Simulation summary

Formula, Space group, System, Theory, Remark, Theoretical minimum direct band gap [eV]
(010) HgCd2SeTe2 surface, "Cm, monoclinic", 4.5-Å-thick slab, N12-SX, -, 2.420
(100) Sc2YN3 surface, "Pmmn, orthorhombic", 8.1-Å-thick slab, HISS, -, 1.247
(110) AgKCsSb surface, "Ama2, orthorhombic", 12.8-Å-thick slab, HISS, doubtful: the gap is so narrow that the bands may be crossed or inverted, 0.158
PbZnF6, "R-3, rhombohedral", -, hybrid DFT (HSE06), -, 3.959